Simulation summary

Calculations on boron substituting for yttrium (B_Y) in Al5Y3O12 garnet with r²SCAN with HSE06 band edges (remark: a further charge may be stable) yield a highest stable charge of 1 e.
Calculations on the gas-phase reaction W(CO)4⁻ → W(CO)3⁻ + CO with ωB97M-V//ωB97X-D3(BJ) (remark: not checked against measurements) yield a dissociation energy at 0 K of 1.99 eV.
With LAK on r²SCAN geometries, we obtain for an O atom (bonded to 1 In, 1 Ga and 2 Zn; 3.97 Å from the defect) at interstitial H (charge -1; as a hydroxyl; nearest metals Zn at 2.4 Å, Zn at 2.4 Å, Ga at 2.5 Å, Zn at 2.6 Å and Ga at 2.8 Å) in amorphous mixed oxide of indium, gallium and zinc in the atomic proportions 4:2:3 (remark: such values missed their lab check; a learned potential made the glass; it may ionize in a larger cell; metals trap two of the electrons, and in HSE06 such forms are almost never as stable as charge +1) a quadrupole coupling C_Q of ¹⁷O of -2.52 MHz.
Calculations on the reaction Ru(Me-amd)* → Ru* + Me-amd* on Ru(10-11) (Me-amd: N,N'-dimethylacetamidinate) with harmonic transition-state theory on r²SCAN+rVV10//rev-vdW-DF2 (remark: the same calculation in rev-vdW-DF2 missed its lab check on barriers) yield a log10 of the forward rate constant in s⁻¹ (200 °C) of 8.1, a log10 of the forward rate constant in s⁻¹ (300 °C) of 9.1, a log10 of the forward rate constant in s⁻¹ (400 °C) of 9.8 and a log10 of the backward rate constant in s⁻¹ (300 °C, per site at unit coverages) of 6.2.
Calculations on a Ga atom (bonded to 4 O; 3.39 Å from the defect) at an O vacancy holding one H (charge -1; as H on metal; the missing O was bonded to 1 In, 1 Ga and 2 Zn; nearest metals Ga at 1.2 Å, Ga at 1.7 Å, Ga at 2.8 Å, Zn at 3.0 Å and In at 3.3 Å) in InGaZnO4 quenched into the amorphous state at 3 K ps⁻¹ with r2SCAN (remark: not checked against measurements; a learned potential made the glass; it may ionize in a larger cell; metals trap two of the electrons, and in HSE06 such forms are almost never as stable as charge +1; without the cell's charged background, about 0.2 eV higher per unit of positive charge; with the core hole its sign may differ) yield an initial-state Ga 1s binding-energy shift (relative to its element's mean in the defect-free film) of -0.26 eV and an initial-state Ga 1s binding-energy shift (relative to the same atom without the defect) of 0.07 eV.
Calculations on a two-atom system of uncharged Rb and In in free space (lowest electronic state found, relative to the separate atoms) with scalar-relativistic r²SCAN (remark: not checked against measurements) yield an interaction energy (0.7 Å apart) of 916.7 eV, an interaction energy (0.8 Å apart) of 558.1 eV, an interaction energy (0.9 Å apart) of 343.0 eV, an interaction energy (1 Å apart) of 217.6 eV, an interaction energy (1.1 Å apart) of 143.0 eV and an interaction energy (1.2 Å apart) of 96.55 eV.
With PBEsol, we obtain for the open step along [11-2] on the (111) surface of Ir [Fm-3m] (unreconstructed, one layer high, from the vicinal (132) surface with terraces 5.4 Å wide) (remark: the same calculation in r2SCAN+rVV10 missed its lab check) a step formation energy per period of 1482 meV and a step formation energy per length of 315.4 meV/Å.
Calculations on a gallium–oxygen divacancy (V_Ga–V_O) in beta-Ga2O3 [C2/m] (charge 0, spin 1/2, on the Ga site with 4 O at a mean 1.84 Å and the O site with 3 Ga at a mean 1.91 Å, about Cs symmetry) with HSE06 yield a net spin on all the Ga atoms of -0.01 electrons and a net spin on all the O atoms of 1.01 electrons.
With RPBE ΔSCF on r²SCAN+rVV10 geometries, we obtain for an O atom (in O3Ru; bonded to Ru, and to Pt of the surface; one of 2 alike) of the adsorbed product of the step RuO4 → RuO3* + O* on bare Pt(111) (coverage 0.94 per nm²) (remark: its lab check passed, but had no case like this; the program warned about the relaxation's electronic state; the product may have lower forms) a core-level O 1s binding energy (from the Fermi level, calibrated to one measured line) of 529.88 eV.
With r2SCAN, we obtain for the germanium-fluorine pair (Ge_Zr–F_i) in monoclinic ZrO2 (charge -1, on the O site with 3 Zr at 2.05 to 2.16 Å) a Bader charge of O (one atom 3.7 Å from the defect's centre) of -1.33 e, a Bader charge of O (one atom 3.8 Å from the defect's centre) of -1.34 e and a Bader charge of Zr (one atom 3.9 Å from the defect's centre) of 2.67 e.
Calculations on the RhSi (201) surface [Pnma] (outer planes as cut: Si/Rh/RhSi/RhSi at depths of 0.0/0.3/0.6/1.6 Å, axes: 5.6 × 3.1 × 6.4 Å) with r²SCAN+rVV10//rev-vdW-DF2 (remark: not checked against measurements) yield a surface energy of 2.8 J/m2.
With r²SCAN+rVV10, we obtain for 6.25 cat.% Al-doped tetragonal Hf0.5Zr0.5O2 (P42/nmc) with 1.56% compensating plus 1.56% uncompensated vacancies on the O sites (stress-free, one quasi-random Hf15Zr15Al2O62 cell) (remark: the cell is held, and may deform if free) an effective polar phonon frequency of 167 cm-1.
Calculations on the gas-phase dissociative electron attachment e⁻ + HfCpF → HfF + Cp⁻ with ωB97M-V//ωB97X-D3(BJ) (remark: not checked against measurements; spin-contaminated) yield a thermochemical threshold energy at 0 K of 2.48 eV.
Calculations on the reaction AlMe2(OiPr) → C5H12AlO* + H* (by C-H scission; AlMe2(OiPr) = isopropoxodimethylaluminium) on bare Mo(110) (1.12 nm² cell, gas at 10 Pa) with transition-state theory on r²SCAN+rVV10 (remark: this method missed its lab check on sticking probabilities; a lower path may exist; other bonds change too; with estimated vibrations) yield a log10 of the net rate per site in s⁻¹, ignoring competing reactions (150 °C) of 4.4, a log10 of the net rate per site in s⁻¹, ignoring competing reactions (250 °C) of 4.3, a log10 of the net rate per site in s⁻¹, ignoring competing reactions (350 °C) of 4.3 and a log10 of the net rate per site in s⁻¹, ignoring competing reactions (450 °C) of 4.3.
Calculations on a dangling bond on an N atom bonded to two Si, near Si3N4/polar-GaN interfaces (3.3 Å into the amorphous Si3N4 from interface 1, the Ga face, (0001), of GaN against Si3N4, Fermi level at the VBM of GaN, against H2 molecules) with HSE06 (remark: one site in one model; not checked against measurements) yield a formation energy from the H-passivated site (charge +1) of 2.37 eV and a formation energy from the H-passivated site (charge 0) of 2.52 eV.
Calculations on C substituting for Se in an isolated 2H-WSe2 monolayer biaxially stretched by 4% with dielectric-dependent range-separated hybrid r²SCAN (remark: such values missed their lab check) yield a transition level above valence band (0/-1) of 1.57 eV, a transition level below conduction band (0/-1) of 0.39 eV and a transition level relative to the vacuum level (0/-1) of -4.28 eV.